| crystal | space group | system | functional | remark | result |
|---|---|---|---|---|---|
| CuInP2S6-type monolayer of CuInP2Se6 | - | at +4% biaxial strain, relaxed from a polar start, dipole pointing up | HSE06 on r2SCAN+rVV10 geometries | not checked against measurements | calculated VBM–CBM gap 1.62 eV |
| bare bixbyite Y2O3(111) | - | reaction Y(dmae)* + Hdmae(g) → Y(dmae)2* + H* (on O) (dmae = 2-dimethylaminoethoxide) at a top Y atom (originally bonded to 5 O), 1.94 nm² cell | ωB97M-V//r2SCAN+rVV10 | not checked against measurements; a state may be metastable | ligand-uptake reaction energy -2.20 eV |
| fluorinated m-HfO2(001) with 7.6 bridging F/nm² | - | surface Hf atom (bonded to 4 O and 2 F, and to F of the adsorbate; 1.1 Å below the adsorbate-free surface's top heavy atom) beside intact adsorbed CHF3, coverage 0.95 per nm² | r2SCAN ΔSCF on r2SCAN+rVV10 geometries | its lab check passed, but had no case like this; one of several forms of this termination; the surface is metastable, as it has a lower form; its calibration, in a metal, may not carry over; less sure for a transition metal in a compound | Hf 4f7/2 core-level binding energy (CLBE, from the surface's pre-adsorption vacuum level, aligned to one measured peak) 22.79 eV |
| low quartz (silicon(IV) oxide) | - | P_i defect | r2SCAN with HSE06 band edges | a lower state may be missing; such peaks were too low in GaN | free-to-bound emission peak (radiative electron capture, initial q = +1) 1.51 eV |
| alpha-aluminum(III) oxide | R-3c | Hf_Al-O_i complex, charge +2, spin 1/2, about C1 symmetry, nucleus: O with 3 Al at 1.86 to 2.01 Å and 1 Hf at 1.99 Å, 2.37 Å from the atom with the most spin | r2SCAN on HSE06 geometries | - | ¹⁷O NQCC 2.34 MHz; N↑ − N↓ in the atom's Voronoi cell 0.031 electrons |
| •N≡Ga2Al dangling bond with an added F, near the interface of Si3N4 on polar-face Al0.25Ga0.75N | - | 1.1 Å into the Al0.25Ga0.75N from interface 2, the N face, (000-1), of Al0.25Ga0.75N against Si3N4 | HSE06 hybrid DFT | one site in one model; the passivant doesn't stay bonded at the defect; the defect moves or rebonds away from this site; its depth differs with its charge | total spin magnetisation in charge state -2 0.00 μB; nearest-neighbour distance of the F atom (F–Al), q = -2 1.858 Å; IAO charge on the fluorine atom (q = -2) -0.53 e |
| Rh segregated at the Σ5 (310)[001] symmetric tilt grain boundary in bcc Mo | - | substituting on the most compressed Mo site, one solute atom per 0.78 nm² | r2SCAN meta-GGA | this method missed its lab check | solute binding energy relative to a substitutional site in bulk Mo, negative if bound -0.04 eV |
| Pca2_1 Hf0.5Zr0.5O2 (001) slab in vacuum (6 cation layers) | - | polar axis c, Hf and Zr in alternate planes, 1×2 cell, with 2 × (OH⁻ added on the positive face and H⁺ added on the negative face), doped with 2 Ga for Hf and 1 O vacancy per 53 Å² cell, dopants in the middle layers | PBEsol on r2SCAN+rVV10 geometries | not checked against measurements; the doped film is only metastable; includes a lasting rearrangement of the host; includes a rearrangement of a face | doping energy per Ga atom, β-Ga2O3 source and m-HfO2 sink 0.601 eV per Ga |
| NiCl2(10-14) | - | ligand transfer Cl* + CH3COOH → CH3COO* + HCl, which hands CH3COO to a top Ni atom (originally bonded to 5 Cl), 1.44 nm² cell | transition-state theory on rev-vdW-DF2//r2SCAN+rVV10 | r2SCAN+rVV10 missed its lab check on barriers; the products lie above the transition state | log10 of the rate in s⁻¹ at which a free site reacts over the barrier with the gas at 1 Torr, 150 °C -2.8; log10 of the rate in s⁻¹ at which a free site reacts over the barrier with the gas at 1 Torr, 250 °C -2.2; log10 of the rate in s⁻¹ at which a free site reacts over the barrier with the gas at 1 Torr, 350 °C -1.7; log10 of the rate coefficient in s⁻¹ for crossing the activation barrier from the adsorbed state, 150 °C -0.3; log10 of the rate coefficient in s⁻¹ for crossing the activation barrier from the adsorbed state, 250 °C 2.2; log10 of the rate coefficient in s⁻¹ for crossing the activation barrier from the adsorbed state, 350 °C 4.0 |
| non-crystalline In–Ga–Zn oxide with [In]:[Ga]:[Zn] = 10:1:1 | - | O atom (bonded to 3 In and 1 Zn; 3.85 Å from the defect) at an O vacancy holding one H (charge -1; as H on metal; the missing O was bonded to 4 In; nearest metals In at 2.0 Å, In at 2.0 Å, In at 2.5 Å, In at 2.5 Å and Zn at 3.4 Å) | LAK on r2SCAN geometries | such values missed their lab check; a learned potential made the glass; it may ionize in a larger cell; metals trap two of the electrons, and in HSE06 such forms are almost never as stable as charge +1 | electric quadrupole coupling constant C_Q of the O-17 nucleus 2.08 MHz |
| MoBr4* + Si* → MoBr3* + SiBr* on Si-terminated Mo3Si(110) with a Si precoverage of 17.7 per nm² | - | 1.35 nm² cell | harmonic transition-state theory on RPBE//rev-vdW-DF2 | the surface itself rearranges; the barrier may be too high, as the path starts above the reactants' lowest state; the search may have missed a lower arrangement of the layer; a lower path, on which other bonds change too, may exist; the barrier may be too low, as DFT didn't follow the whole path; DFT didn't follow the whole path | log10(kf/s⁻¹) at 200 °C, per site at unit coverages -1.5; log10(kf/s⁻¹) at 300 °C, per site at unit coverages 1.0; log10(kf/s⁻¹) at 400 °C, per site at unit coverages 2.8 |
| non-crystalline In–Ga–Zn oxide with [In]:[Ga]:[Zn] = 3:1:1 | - | O atom (bonded to 3 In and 1 Zn at 2.02 to 2.15 Å), defect-free, quenched sample 6 | r2SCAN with semicore states | such values missed their lab check; a learned potential made the glass | electric quadrupole coupling constant C_Q of the O-17 nucleus -1.73 MHz |
| amorphous HfO2 on amorphous In2O3 | - | added N atom (bonded to 2 In at 2.05 to 2.08 Å and 2 Hf at 2.08 to 2.16 Å; 0.2 Å into the amorphous In2O3 from the interface) at an O vacancy with 2 N in place of 2 O beside it (charge +5; spin moment 1 μB; 0.7 Å into the amorphous In2O3 from the interface) in a stack | PBEsol ΔSCF on HSE06 geometries | atoms' shifts narrowly missed their lab check; one small model of the interface; the mean of any spin-split line; includes a wider rearrangement of the stack; an unsure alignment; atoms move off their sites; the defect has rebonded away from its first site | N 1s core-level binding energy referenced to the a-In2O3 VBM (calibrated against one experimental line) 394.74 eV |
| non-crystalline In–Ga–Zn oxide with [In]:[Ga]:[Zn] = 1:4:1 | - | O atom (bonded to 1 In, 1 Ga and 1 Zn; 3.45 Å from the defect) at interstitial H (charge +1; as a hydroxyl; nearest metals Ga at 2.4 Å, Ga at 2.4 Å, Ga at 2.7 Å, In at 3.1 Å and Ga at 3.1 Å) | r2SCAN meta-GGA | not checked against measurements; a learned potential made the glass; without the cell's charged background, about 0.2 eV higher per unit of positive charge; with the core hole its sign may differ | O 1s binding energy shift in the initial-state approximation, relative to the O mean in the pristine film 0.13 eV; initial-state ΔBE(O 1s) vs. the same atom without the defect 0.15 eV |
| bare (100)-oriented copper surface | - | surface Cu atom (bonded to 8 Cu, and to N of the adsorbate; 0.2 Å above the adsorbate-free surface's top heavy atom; one of 3 alike) beside the adsorbed product of the step Ti(NMe2)4 → Ti(NMe2)3* + NMe2*, coverage 0.99 per nm² | PBEsol ΔSCF on r2SCAN+rVV10 geometries | its lab check passed, but had no case like this; the product may have lower forms | binding energy of the Cu 2p3/2 photoemission line (zero at the Fermi level, calibrated using one measured line) 932.40 eV; Cu 2p3/2 CLS relative to the substrate component -0.42 eV |
| Pca2_1 ZrO2 (011) slab in vacuum (8 cation layers) | - | polar axis c, at -1.5% biaxial strain, bare | r2SCAN+rVV10 | not checked against measurements; includes the effect of the field from its faces' net charge; it may have no barrier to the lower form; only metastable | half the slab's total excess 2D stress along the 5.19 Å lattice vector (tensile positive) -1.08 N/m; excess in-plane normal force per unit width per face perpendicular to the 5.19 Å cell edge (positive in tension) 2.99 N/m; absolute in-plane excess shear stress per surface parallel to the 5.19 Å cell edge 1.47 N/m |